- WCl5 on the bare (010) surface of orthorhombic NiSi (Pnma, b the shortest lattice parameter), adsorbed without dissociation, 0.89/nm²: rev-vdW-DF2 (remark: may include a relaxation of the slab itself; the thin slab distorts; the surface is metastable, as it has a lower form; at best metastable, as a reacted form is lower in r2SCAN+rVV10) shortest W(adsorbate)-Si(surface) bond length 2.53 Å